compound & space group & case & functional & near-Fermi-level density of states (DOS, window half-width ≈ 0.4 eV) [states/eV per atom] \\
\hline
Zr4Nb2C3N3 & C2/m & neutral C-on-N antisite (site 1 of 2), 36-atom cell & r2SCAN+rVV10 & 0.261 \\
TiVNi$_{2}$Ge$_{4}$ & No. 139 & - & DFT (LDA) & 0.734 \\